r²SCAN with half a core hole predicts that an O atom (of a hydroxyl; neighbours Zn at 1.91 Å (which has 4 O), In at 2.16 Å (5 O), In at 2.17 Å (6 O); H at 1.073 Å; 1.07 Å from the defect) at interstitial H (charge +1; as a hydroxyl; nearest metals Zn at 2.4 Å, Zn at 2.5 Å, In at 2.6 Å, In at 2.7 Å and In at 2.7 Å) in amorphous InZnO_x (In/Zn = 1/3) (remark: such values missed their lab check; a learned potential made the glass) has a change in oxygen K-edge X-ray absorption onset energy from that of the same atom without the defect of 1.72 eV and an O K-edge absorption centroid shift relative to the same atom without the defect of 1.75 eV.
PBEsol predicts that randomly distributed Zn_Al substitutional defects in cubic scandium trialuminide (Al3Sc) (Pm-3m, #221) (Al-site fraction 4%, overall site fraction 2.9/100) has a typical nearest-neighbor distance d(Zn–Zn) of 5.19 angstrom, a typical interatomic distance from zinc to the closest scandium atom of 2.89 angstrom, a typical interatomic distance from zinc to the closest aluminum atom of 2.85 angstrom, a typical nearest-neighbor distance d(Sc–Sc) of 4.06 angstrom, a typical interatomic distance from scandium to the closest aluminum atom of 2.87 angstrom and a typical nearest-neighbor distance d(Al–Al) of 2.87 angstrom.